DFT results

Si(100)-2×1 fully covered by Cl-Si-Si-Cl dimers, one impact of a neutral 35 eV Ar atom, incident along the normal, aimed at a point 0.1 Å from the highest atom, which is Cl, on a line that passes 0.10 Å from Cl 1.9 Å above the top and 0.67 Å from Si at the top, slab at 0 K by PBEsol on r2SCAN geometries (remark: not checked against measurements; one trajectory, not a mean) => reaction energy for initial slab + free projectile → relaxed slab + outgoing species at rest 7.26 eV